Cu2ZnSnS4 (I-42m), Bi substituting for Sn, 1 in 4 by DFT-PBEsol => calculated gap between the highest occupied and lowest unoccupied levels 0.000 eV
ordered Si₀.₅Ge₀.₅ (R3̄m), As on the Ge site (next to 4 Ge), site fraction 1/16 by DFT-PBEsol => calculated gap between the highest occupied and lowest unoccupied levels 0.000 eV
Y2Zr2O7 (Fd-3m), neutral Y vacancy, 44-atom cell by B3LYP => calculated gap between the highest occupied and lowest unoccupied levels 0.000 eV, net spin magnetization integrated over the cell 3 μB, maximum spin magnetic moment on a single atom 0.224 μB
SnSi₂ (I4̄m2), As on the Si site (next to 4 Si), 25% As substitution by BLYP => calculated gap between the highest occupied and lowest unoccupied levels 0.000 eV
Si4CGe3 (Pm), neutral Si vacancy (site 1 of 8), 32-atom cell by DFT-PBE => calculated gap between the highest occupied and lowest unoccupied levels 0.000 eV
ordered Sn₀.₅Ge₀.₅S₀.₅Se₀.₅ (R3m) by DFT (LDA) => calculated gap between the highest occupied and lowest unoccupied levels 0.190 eV
Si₃Ge₂Sn (P3m1), As on the Ge site (site 1 of 2), 12.5% As substitution by WC => calculated gap between the highest occupied and lowest unoccupied levels 0.000 eV
Ge5Si (P3m1), Ga substituting for Ge (site 7 of 10), 10% Ga by DFT (r2SCAN) => calculated gap between the highest occupied and lowest unoccupied levels 0.000 eV
antifluorite magnesium germanide, P on the Ge site, site fraction 1/8 by DFT-PBE => calculated gap between the highest occupied and lowest unoccupied levels 0.000 eV
In4TeSeS2 (P3m1), neutral In-on-S antisite (site 1 of 2), 32-atom cell by PBE+D3(BJ) => calculated gap between the highest occupied and lowest unoccupied levels 0.000 eV
niobium phosphide (I4₁md), Se on the P site, 10% Se substitution by BLYP => calculated gap between the highest occupied and lowest unoccupied levels 0.000 eV
SnSi₂Ge₃ (P1), neutral Ge-on-Sn antisite (site 2 of 2), 24-atom supercell by RPBE => calculated gap between the highest occupied and lowest unoccupied levels 0.109 eV
gallium antimonide-I, Mg on the Ga site, site fraction 1/16 by DFT-PBE => calculated gap between the highest occupied and lowest unoccupied levels 0.000 eV
SnCSi₁₄ (P4̄2m), neutral Si vacancy defect (site 5 of 5), 32-atom supercell by DFT-PBEsol => calculated gap between the highest occupied and lowest unoccupied levels 0.000 eV
ordered Ga₀.₅Al₀.₅As₀.₅Sb₀.₅ (Cm), Hg on the Ga site (next to 2 As and 2 Sb), site fraction 1/8 by DFT (LDA) => calculated gap between the highest occupied and lowest unoccupied levels 0.000 eV
Zn₆S₂SeTe₃ (P3m1), Ga on the Zn site (site 4 of 6), 5.56% Ga substitution by DFT (r2SCAN) (remark: doubtful: the moment doesn't fit the electron count, so bands are partly filled on this k-mesh) => calculated gap between the highest occupied and lowest unoccupied levels 0.000 eV
ordered Ge₀.₂₅Si₀.₇₅O₂ (Cmmm), Nb on the Ge site, site fraction 1/4 by PBE0+D3(BJ)-ATM => calculated gap between the highest occupied and lowest unoccupied levels 3.449 eV, net spin magnetization integrated over the cell 1 μB, maximum spin magnetic moment on a single atom 0.476 μB
ordered Si₀.₁₂₅Ge₀.₈₇₅ (Amm2), Al on the Ge site (site 2 of 5), site fraction 1/28 by PW91 => calculated gap between the highest occupied and lowest unoccupied levels 0.000 eV
4H-germanium by PBE0 => calculated gap between the highest occupied and lowest unoccupied levels 0.123 eV
SnSi₅ (P3m1), In on the Sn site, site fraction 1/4 by r2SCAN+rVV10 => calculated gap between the highest occupied and lowest unoccupied levels 0.000 eV
AlBSb₂ (P4̄m2) by DFT (LDA) => calculated gap between the highest occupied and lowest unoccupied levels 0.100 eV
ordered Hg₀.₂₅Zn₀.₇₅S₀.₅Te₀.₅ (P3m1) by DFT (LDA) => calculated gap between the highest occupied and lowest unoccupied levels 0.000 eV
M'-type yttrium tantalate, N on the O site (3-fold site), 12.5% N substitution by PBE0 => calculated gap between the highest occupied and lowest unoccupied levels 3.030 eV, net spin magnetization integrated over the cell 1 μB, maximum spin magnetic moment on a single atom 0.600 μB
Pb₃S₂Se (P3̄m1), Cl on the S site, site fraction 1/8 by DFT-PBEsol => calculated gap between the highest occupied and lowest unoccupied levels 0.000 eV
ordered Sn₀.₅Ge₀.₅O₂ (Cmmm), neutral Sn vacancy defect, 24-atom supercell by hybrid DFT (HSE06) => calculated gap between the highest occupied and lowest unoccupied levels 0.000 eV, net spin magnetization integrated over the cell 4 μB, maximum spin magnetic moment on a single atom 0.523 μB
platinum ditelluride, P on the Te site in a sheet, 12.5% P substitution by hybrid DFT (HSE06) => calculated gap between the highest occupied and lowest unoccupied levels 0.111 eV, net spin magnetization integrated over the cell 1 μB, maximum spin magnetic moment on a single atom 0.162 μB
ordered In₀.₈Ga₀.₂As (Cm), Ge on the As site (site 1 of 5), site fraction 1/15 by DFT (r2SCAN) => calculated gap between the highest occupied and lowest unoccupied levels 0.000 eV
CuPt-type In₀.₅Ga₀.₅As, S on the As site (next to 1 Ga and 3 In), site fraction 1/14 by DFT-PBE => calculated gap between the highest occupied and lowest unoccupied levels 0.000 eV
BN, Si substituting for B in a sheet, 25% Si by DFT-PBEsol => calculated gap between the highest occupied and lowest unoccupied levels 0.750 eV
B20 cobalt monosilicide, Ni on the Co site, site fraction 1/16 by DFT-PBE => calculated gap between the highest occupied and lowest unoccupied levels 0.000 eV
In₅NP₂As₂ (Cm) by DFT-PBE => calculated gap between the highest occupied and lowest unoccupied levels 0.000 eV
In₂Hg₅Te₈ (I4̄m2) by DFT-PBEsol => calculated gap between the highest occupied and lowest unoccupied levels 0.017 eV